Computed values

baddeleyite-type HfO$_2$, F$_{O}$–Lu$_{Hf}$ complex, O site with Hf coordination number 3 and average bond distance 2.08 Å, supercell moment 1 μB for charge +1, 0 μB for charge 0 by HISS (remark: such values missed their lab check) => effective phonon energy (charge +1, along the +1/0 configuration coordinate) 26 meV, relaxation energy (charge 0, from the geometry of charge +1) 1.49 eV, Huang Rhys factor (charge 0, from the geometry of charge +1) 46, effective phonon energy (charge 0, along the +1/0 configuration coordinate) 28 meV, emission width at 0 K (electron capture at charge +1) 0.55 eV